Calculations on the reaction NH3(g) → NH2* + H* (dissociative adsorption; NH2 goes to the Ga atom and H to the Sb atom) at two bonded surface atoms (bare Ga and bare Sb) on clean (110) face of GaSb (periodic surface cell, 1.58 nm²) with r²SCAN+rVV10 yield a net Bader charge of the reacting Sb atom at the saddle point of -0.21 e, a net Bader charge of the reacting Ga atom at the saddle point of 0.76 e, a net Bader charge of the reacting N atom at the saddle point of -1.25 e and a net Bader charge of the reacting H atom at the saddle point of -0.01 e.